GdH3 (space group P-3c1), neutral Vac_Gd defect, 24 atoms/cell / PBEsol+SOC / N(E) within ~0.4 eV of E_F: 0.095 states/eV per atom / net spin magnetic moment per cell: 33.96 μ_B / highest spin moment of any atom: 6.737 μ_B / maximum on-site orbital magnetic moment (absolute value): 0.024 μ_B
Co3Zn (space group P-6m2), Ni substituting for Co (next to 12 Co), 8.33% Ni / DFT (PBEsol) / N(E) within ~0.4 eV of E_F: 0.942 states/eV per atom / spin polarisation near the Fermi level: -37.49 % / net spin magnetic moment per cell: 15.78 μ_B / highest spin moment of any atom: 1.581 μ_B
VSe2 (space group P-6m2) / r²SCAN+D3(BJ) / N(E) within ~0.4 eV of E_F: 0.226 states/eV per atom / spin polarisation near the Fermi level: 26.03 % / highest spin moment of any atom: 1.139 μ_B
IrMo3Zr2 (space group P6_3/mmc) / MS-B86bl / N(E) within ~0.4 eV of E_F: 0.804 states/eV per atom
Cr3C2 (space group Cmcm), Ti_Cr defect (site 2 of 2), 1/18 substitution / v2-sregTM / N(E) within ~0.4 eV of E_F: 0.763 states/eV per atom
Au4Pt (space group I4/m), neutral Au_Pt defect, 30 atoms/cell / DFT (PBEsol) / N(E) within ~0.4 eV of E_F: 0.338 states/eV per atom
Ni8CoFeMn10 (space group I4/m) / EV93 / N(E) within ~0.4 eV of E_F: 0.613 states/eV per atom / spin polarisation near the Fermi level: -13.87 % / highest spin moment of any atom: 3.596 μ_B
GaTi3O (space group Cmcm) / DFT-LDA / N(E) within ~0.4 eV of E_F: 0.686 states/eV per atom
Sn3Cu10 (space group P6_3/m), Ag_Cu defect (site 2 of 4), 1/20 substitution / r²SCAN+rVV10 / N(E) within ~0.4 eV of E_F: 0.212 states/eV per atom
LaPtSn2 (space group P21/m), Bi substituting for Sn (site 1 of 3), 1 in 16 / N12 / N(E) within ~0.4 eV of E_F: 0.445 states/eV per atom
Zr5Sc3N8 (space group R-3m) / SOGGA / N(E) within ~0.4 eV of E_F: 0.272 states/eV per atom
Cu7Pd (space group Fm-3m), Ag_Pd defect, 1/4 substitution / hybrid DFT (HSE06) / N(E) within ~0.4 eV of E_F: 0.201 states/eV per atom